First-principles data

Within r2SCAN molecular dynamics, the recoil ejection of Mo from the surface of S/Mo(110) at a coverage of 3.6 atoms/nm² (Mo launched straight out along the surface normal, E_recoil = 8.081 eV, 10×Mo-Mo + 1×Mo-S bonds, 1.68 Å under the highest atom, A = 0.84 nm², T = 0 K, one run) is found to have an outward normal displacement of Mo at t = 135.73 fs of 3.52 angstrom, an outward normal displacement of Mo at t = 173.95 fs of 4.03 angstrom and an outward normal displacement of Mo at t = 216.42 fs of 4.52 angstrom.